Calculated properties

- (10-17) rhombohedral Tl2MgSe2 surface in R-3m, no. 166: r²SCAN+rVV10 (remark: perhaps lowered by a distortion) surface energy γ 0.3 J m-2
- monoclinic Ca6Ti3Ta5N14 in P2/m, no. 10, wavelength: 555, thickness: 200: r²SCAN, for the best-conducting or the mean polarisation ħω_p of the lowest plasmon (most conductive polarisation or polarisation average) 1.94 eV